DFT results

Formula & Space group & Case & Theory & Remark & Result \\
\hline
Cd$_2$InFe$_3$ & P4/mmm & - & LDA & - & local orbital moment on the most magnetic species 0.077 μB; Poisson's ratio (Voigt–Reuss–Hill average) 0.329; polycrystalline longitudinal elastic wave velocity v$_l$ 4.609 km/s; speed of sound (shear waves, polycrystal) 2.327 km/s; elastic-constant Debye temperature T$_D$ 317.1 K \\
PdFe & Pmma & - & PBEsol & - & local orbital moment on the most magnetic species 0.068 μB \\
CdCo$_2$Fe & P4/mmm & - & PBEsol & - & local orbital moment on the most magnetic species 0.064 μB \\
Al$_2$Ir$_2$FeMnHf$_2$ & P$\bar{4}$m2 & - & rVV10 & - & local orbital moment on the most magnetic species 0.076 μB; Poisson's ratio (Voigt–Reuss–Hill average) 0.308; polycrystalline longitudinal elastic wave velocity v$_l$ 4.958 km/s; speed of sound (shear waves, polycrystal) 2.610 km/s; elastic-constant Debye temperature T$_D$ 351.1 K \\
Fe$_7$Si & I4/mmm & - & PBEsol & - & local orbital moment on the most magnetic species 0.041 μB; Poisson's ratio (Voigt–Reuss–Hill average) 0.286; polycrystalline longitudinal elastic wave velocity v$_l$ 6.579 km/s; speed of sound (shear waves, polycrystal) 3.601 km/s; elastic-constant Debye temperature T$_D$ 541.9 K \\
B2 PdMn & - & -1.2% biaxial strain in the (001) plane & PBEsol & not the ground state & local orbital moment on the most magnetic species 0.007 μB; ⟨σ$_∥$⟩ (tension positive) 0.664 GPa \\
W2CoPtNi2 & P4mm & - & r2SCAN & doubtful & local orbital moment on the most magnetic species 0.098 μB \\
VAu5As & P4/mmm & - & LDA & not the ground state & local orbital moment on the most magnetic species 0.079 μB; Poisson's ratio (Voigt–Reuss–Hill average) 0.397; polycrystalline longitudinal elastic wave velocity v$_l$ 3.523 km/s; speed of sound (shear waves, polycrystal) 1.455 km/s; elastic-constant Debye temperature T$_D$ 189.0 K \\
Heusler InPd$_2$Mn & - & +1% biaxial strain in the (001) plane & LDA & - & local orbital moment on the most magnetic species 0.022 μB; total energy per atom referenced to zero strain -0.259 meV/atom; ⟨σ$_∥$⟩ (tension positive) 0.011 GPa \\
MnCdAl2 & I4/mmm & on the lattice of MnGaAl2 & PBEsol & - & local orbital moment on the most magnetic species 0.029 μB \\
FePd2Rh & I-4m2 & - & r2SCAN & doubtful & local orbital moment on the most magnetic species 0.056 μB \\
CoTa & Pm$\bar{3}$m & -1% biaxial strain in the (001) plane & SOGGA & not the ground state & local orbital moment on the most magnetic species 0.090 μB; total energy per atom referenced to zero strain 1.727 meV/atom; ⟨σ$_∥$⟩ (tension positive) 0.379 GPa \\
Cu$_2$Co & P$\bar{3}$m1 & +3% biaxial strain in the (0001) plane & LDA & - & local orbital moment on the most magnetic species 0.090 μB \\
Co1 Ni2 Pt1 Ru2 & P4mm, #99 & - & r2SCAN & doubtful & local orbital moment on the most magnetic species 0.076 μB \\
PdPtCo$_2$ & Pmmm & on the lattice of Co2PtCu & SOGGA & - & local orbital moment on the most magnetic species 0.062 μB \\
Co$_3$Pt & Imm2 & - & PBEsol & - & local orbital moment on the most magnetic species 0.072 μB; VRH shear modulus G 122.5 GPa; modulus of elasticity (Hill average) 315.4 GPa; Poisson's ratio (Voigt–Reuss–Hill average) 0.288; polycrystalline longitudinal elastic wave velocity v$_l$ 5.594 km/s; speed of sound (shear waves, polycrystal) 3.055 km/s \\